ScIn3AlN5 [R3m], uniaxial [1-100] strain of +3%, laterally clamped by r2SCAN+D3(BJ) -> energy relative to the unstrained cell 9.477 meV/atom, uniaxial stress, positive in tension 6.996 GPa
TaMnIrAl [F-43m], [111] axis strained uniaxially by +0.75% by DFT (PBEsol) -> energy relative to the unstrained cell 0.796 meV/atom, uniaxial stress, positive in tension 2.505 GPa
Ta2W4Mo [R-3m], [0001] axis strained uniaxially by +0.8% by PET-MAD-S 1.6 (machine-learned potential) -> energy relative to the unstrained cell 0.807 meV/atom, uniaxial stress, positive in tension 1.949 GPa
PdNi2Al [P4/mmm], uniaxial [001] strain of -1.5%, laterally clamped by PET-OMat-S (machine-learned potential) -> energy relative to the unstrained cell 2.091 meV/atom, uniaxial stress, positive in tension -3.666 GPa
Mg5S4Te [I-4m2], -1% biaxial strain in the (001) plane by r2SCAN+D3(BJ)-ATM -> energy relative to the unstrained cell 0.709 meV/atom, mean in-plane stress, positive in tension -0.476 GPa
Ge5Si [P3m1], [0001] axis strained uniaxially by -0.8% by GFN1-xTB (tight binding) -> energy relative to the unstrained cell 0.517 meV/atom, uniaxial stress, positive in tension -0.865 GPa
Al6P2AsSb3 [P3m1], +3% biaxial (11-20) strain at constant perpendicular cell length by vdW-DF3-opt2 -> energy relative to the unstrained cell 20.23 meV/atom, mean in-plane stress, positive in tension 4.024 GPa
InB3N4 [Cm], +1% biaxial strain parallel to (001) by DFT (r2SCAN) -> energy relative to the unstrained cell 2.695 meV/atom, mean in-plane stress, positive in tension 5.281 GPa
CsCl-type VRu, -3% biaxial (111) strain at constant perpendicular cell length by PET-OMAD-S (machine-learned potential) -> energy relative to the unstrained cell 45.83 meV/atom, mean in-plane stress, positive in tension -20.10 GPa
LaZnPO [R-3m], [11-20] axis strained uniaxially by -1.5% by r2SCAN+D3(BJ) -> energy relative to the unstrained cell 1.972 meV/atom, uniaxial stress, positive in tension -2.318 GPa
CsPbBr3 [R-3c], -1.5% biaxial strain parallel to (0001) by DFT (LDA) -> energy relative to the unstrained cell 1.677 meV/atom, mean in-plane stress, positive in tension -0.466 GPa
ordered Si0.5Ge0.125Sn0.375 [P2], uniaxial [001] strain of +2.4%, laterally clamped by PET-MAD-S 1.6 (machine-learned potential) -> energy relative to the unstrained cell 4.297 meV/atom, uniaxial stress, positive in tension 2.222 GPa